Simulation summary

thermal ALD of Ru on Ru(0001) from Ru(CH2CHCHCH2)(PhEt), then chd, doses: 10 Pa for 2 s then 100 Pa for 10 s, with 5 s purges, PhEt: ethylbenzene, chd: 1,3-cyclohexadiene / a mean-field microkinetic model on optB88-vdW//rev-vdW-DF2 (worse than guessing on published processes) (remark: this model missed its lab check; the precursor already loosens a ligand as it lands; the model has no sink for the precursor's carbon, so any that stays limits growth; no growth of Ru, with solid C favoured; that may be false, as this functional puts deposition too far uphill; not yet steady) / net Ru growth per cycle (100 °C): 0.00 atoms/nm²